gas-phase ion-pair dissociation e⁻ + WF₄Cl → WF₃Cl⁺ + F⁻ + e⁻ by PBE0-D3(BJ)//ωB97X-D3(BJ) (remark: not checked against measurements) => reaction threshold energy from thermochemistry at 0 K 10.03 eV
LaAuSb [P63/mmc], r2SCAN structure by LAK (remark: without dispersion, so weakly bound layers or chains may lie too far apart; its Fermi surface is small, so slight doping could change this greatly) => ρ₀λ product along a (constant mean free path approximation) 360 ×10⁻¹⁶ Ω m², c-axis ρ₀λ figure of merit in the constant-mean-free-path approximation 636 ×10⁻¹⁶ Ω m², ρ_0λ from the directionally averaged conductivity in the constant-mean-free-path approximation 421 ×10⁻¹⁶ Ω m²
an isolated pair of neutral He and Ru atoms, lowest electronic state found, spin-unrestricted by scalar-relativistic r²SCAN => spin-squared expectation value ⟨S²⟩ at 1.3 Å 2.00, spin-squared expectation value ⟨S²⟩ at 1.4 Å 2.00, spin-squared expectation value ⟨S²⟩ at 1.5 Å 2.00, spin-squared expectation value ⟨S²⟩ at 1.6 Å 2.00, spin-squared expectation value ⟨S²⟩ at 1.8 Å 6.01, spin-squared expectation value ⟨S²⟩ at 2 Å 6.00
rhombohedral GeTe, K substituting for Ge (K_{Ge}), at the chemical-potential limit giving the lowest formation energy, Δμ(K) = -2.15 eV, Δμ(Ge) = 0 eV (elemental references) by r²SCAN+rVV10 with HSE06 band edges + a hydrogenic model with r²SCAN's band mass (remark: not checked against measurements) => energy of formation for net charge 0 with the electron chemical potential at the VBM 0.76 eV
amorphous SiO2 with 4.1 OH per nm², etch step (*O)SiF3 + H2S(g) → *OH + SiF3(SH)(g) (H2S breaking the last Si-O back bond; once the site has reacted with 2 HF), at the Si that starts bonded to F at 1.56, F at 1.57, F at 1.57 and O at 1.60 Å, whose 1.60 Å bond breaks, 1.45 nm² cell by r²SCAN+rVV10 (remark: not checked against measurements; one patch of a glass that a learned potential made; one site of one small amorphous model; the surface is metastable, as it has a lower form) => reactant adsorption energy (negative if bound) -0.42 eV, energy of reaction for infinitely separated reactants and products 0.94 eV, overall reaction energy at the best site identified (reactants and products both separated) 0.73 eV, ΔE_rxn from isolated reactants to adsorbed products (before desorption) 0.39 eV
BCl₃/α-MoO₃(010) (clean surface), adsorbed without dissociation, 0.77/nm² by HSE06-D3//r²SCAN+rVV10 (remark: not checked against measurements) => E_ads (negative for stable adsorption) -0.35 eV
isolated slab with 8 metal-atom layers built from bulk P42/nmc ZrO₂ in the (112) orientation, hkl in the 3.6 × 3.6 × 5.2 Å cell setting, 3 H₂O/37 Å² adsorbed on each face by r²SCAN+rVV10 (remark: not checked against measurements; it may have no barrier to the lower form; only metastable) => interlayer spacing between cation layers 1 and 2 (numbered from the surface, averaged over both faces) 1.704 Å, interlayer spacing between cation layers 2 and 3 (numbered from the surface, averaged over both faces) 1.917 Å, interlayer spacing between cation layers 3 and 4 (numbered from the surface, averaged over both faces) 1.790 Å, interlayer spacing between cation layers 4 and 5 (numbered from the surface, averaged over both faces) 1.854 Å
low-density amorphous InGaZnO₄ (4.75 g/cm³), O atom (neighbours Ga at 1.79 Å (which has 3 O), Zn at 1.87 Å (3 O), In at 2.18 Å (5 O); 3.29 Å from the defect) at an O vacancy (charge +1; the missing O was bonded to 2 In and 1 Ga; nearest metals In at 1.6 Å, Ga at 1.9 Å, Zn at 2.5 Å, In at 2.8 Å and Ga at 3.0 Å) by HSE06 on r²SCAN geometries (remark: not checked against measurements; a learned potential made the glass; this form is never the stable one in HSE06) => isotropic ¹⁷O hyperfine constant a_iso -22.3 MHz, smallest-magnitude ¹⁷O A-tensor principal component -11.5 MHz, ¹⁷O hyperfine coupling A_yy (intermediate-magnitude principal value) -12.0 MHz, largest-magnitude ¹⁷O A-tensor principal component -43.3 MHz
amorphous Al₂O₃ with 7.2 OH/nm², reaction [C2H5O]* + Mo(NtBu)2(NMe2)2 → NMe2* + [C2H5O]Mo(NtBu)2(NMe2) (Mo(NtBu)2(NMe2)2 = bis(tert-butylimido)bis(dimethylamido)molybdenum) at a full inhibitor layer of ethanol (bound by EtOH + OH* → C2H5O* + H2O; 5.4 per nm²), surface cell area 1.11 nm² by HSE06-D3(BJ)//r²SCAN+rVV10 (remark: not checked against measurements; one patch of a glass that a learned potential made; the slab has a lower form) => reaction energy including product desorption, relative to the separated reactants 1.35 eV
AlN(10-10), with one F on each top Al and one H on each top N, after replacing 1.1 N per nm² by 3 F each, 0.93 nm² supercell by r²SCAN+rVV10 (remark: a rebuilt layer, which a real surface needn't reach) => number of severed backbonds in the slab cell 2
Mg substituting for one Mo atom 4.0 Å beneath the stepped Mo(321) surface by r²SCAN+rVV10 on rescaled rev-vdW-DF2 geometries (remark: the same calculation in rev-vdW-DF2 missed its lab check on pure metals) => Mg_Mo defect formation energy with chemical potentials from solid Mg and solid Mo 0.85 eV
splitting of surface-bound Zn(C₂H₅)(acac) into Zn(C₂H₅)* and acac* at Ir(111), acac: acetylacetonate by rev-vdW-DF2 => transition-state Zn–O bond length for the bond being broken 2.32 Å, abs(ν_imag) at the TS, rigid slab 71 cm^-1, Q_ads^TS (Bader, net) 0.11 e, ZPE difference between transition state and initial state -0.02 eV
dissociation of adsorbed SiFI₂ into adsorbed SiI₂ and an adsorbed F atom on Si-terminated MnP-type RhSi(011) (axes b < a < c) by r²SCAN+rVV10//rev-vdW-DF2 (remark: not checked against measurements) => surface reaction energy ΔE, each adsorbate in its own cell -0.53 eV
near-interface oxygen vacancy in the Al₂O₃/As-terminated In₀.₅Ga₀.₅As(001) stack, 4.1 Å into the amorphous Al2O3 from interface 1, the upper As-terminated (001) face of In0.5Ga0.5As against Al2O3, at a site bonded to 3 Al, Fermi level at the VBM of In0.5Ga0.5As, against O2 molecules by HSE06 (remark: one site in one model; not converged with the cell's size; not checked against measurements) => formation energy for a defect charge of 0 6.12 eV
Σ7 (21-30) twin boundary in WC-type TaN by PBEsol + Landauer transport (remark: the same calculation in r2SCAN missed its lab check on pure metals' clean boundaries; may include another fault beside the boundary; a lower structure may exist; sensitive to the cell, as the crystal has few channels) => specific resistance (resistance × area) 126 fΩ m², ⟨R⟩, average electron reflection probability 85.1 %, areal Landauer conductance 0.006732 ×10¹⁵ S/m²
gaseous SiF(OEt), name: ethoxofluorosilicon by binary-encounter-Bethe (BEB) theory on Hartree-Fock orbitals with an ωB97M-V threshold (remark: not checked against measurements) => total electron-impact ionization cross section at 100 eV 9.98 Å², total electron-impact ionization cross section at 200 eV 8.26 Å², total electron-impact ionization cross section at 500 eV 5.01 Å², total electron-impact ionization cross section at 1000 eV 3.08 Å²
an extra B atom in amorphous Ru50Ta50, relaxed from the largest voids, mean over sites by r2SCAN (remark: not checked against measurements; a learned potential made the glass) => incorporation energy with respect to bulk B -1.14 eV, saddle-point solution energy of the lowest-barrier hop vs. bulk B -0.01 eV
single gas-phase pair of neutral Xe and Ta atoms, lowest electronic state identified by scalar-relativistic r²SCAN => E_HOMO at R = 0.9 Å -3.35 eV, E_HOMO at R = 1 Å -3.48 eV, E_HOMO at R = 1.1 Å -3.46 eV, E_HOMO at R = 1.2 Å -3.52 eV, E_HOMO at R = 1.3 Å -3.65 eV, E_HOMO at R = 1.4 Å -3.55 eV
gas-phase reaction Cu(hfac)(NCMe) → Cu(hfac) + MeCN, NCMe: acetonitrile, hfac: hexafluoroacetylacetonato by a collision-limit estimate on ωB97M-V//PBE0-D3(BJ) (remark: not checked against measurements) => log10 of an upper bound on the high-pressure rate constant in s⁻¹ at 200 °C 2.5, log10 of an upper bound on the high-pressure rate constant in s⁻¹ at 300 °C 4.9, log10 of an upper bound on the high-pressure rate constant in s⁻¹ at 400 °C 6.6
beta-Si3N4 [P63/m], N on Si's site, charge 0, spin 1/2, about C1 symmetry, nucleus: Si with 4 N at 1.71 to 1.77 Å, 2.63 Å from the atom with the most spin by DD-PBE0 on HSE06 geometries => net spin within the atom's Voronoi cell 0.014 electrons
layered hexagonal (held flat) Ga0.75Sc0.25N with Gd on 2.08% of the cation sites, stress-free, one quasi-random Ga35Sc12GdN48 cell by LDA (remark: not checked against measurements) => energy relative to the wurtzite phase 243.8 meV per formula unit
SiC [F4̄3m, No. 216], antiphase boundary with (110) as its boundary plane, after in-plane rigid-body translation from the ideal structure, free electron concentration 2×10²⁰ cm⁻³ by r2SCAN (remark: not checked against measurements) => planar fault energy 2267 mJ/m²
amorphous oxide with a metal composition of In:Ga:Zn = 1:3:2, O atom (bonded to 2 Ga and 1 Zn; 2.87 Å from the defect) at an O vacancy holding two H (charge +2; as one H on metal and a hydroxyl; the missing O was bonded to 1 In, 1 Ga and 2 Zn; nearest metals Ga at 1.7 Å, Zn at 2.1 Å, Zn at 2.3 Å, In at 2.8 Å and Ga at 3.5 Å) by r2SCAN (remark: not checked against measurements; a learned potential made the glass; without the cell's charged background, about 0.2 eV higher per unit of positive charge; with the core hole its sign may differ) => O 1s binding energy shift in the initial-state approximation, relative to the O mean in the pristine film 0.11 eV, initial-state oxygen 1s core-electron binding energy minus that of the same atom without the defect -0.11 eV
gas-phase dissociative electron attachment e⁻ + Co(CO)2(NO)(NCMe) → Co(CO)2(NCMe) + NO⁻, NCMe: acetonitrile by B2GP-PLYP-D3(BJ)//ωB97X-D3(BJ) (remark: not checked against measurements; spin-contaminated) => reaction threshold energy from thermochemistry at 0 K 1.92 eV